Formula & Space group & Case & Method & Mean density of states in a window of roughly ±0.4 eV centred on E$_{F}$ [states/eV per atom] \\
\hline
ordered In$_{2.5}$Ga$_{0.5}$Te$_{4}$ & I$\bar{4}$ & pressure: 2 GPa & r²SCAN & 0.246 \\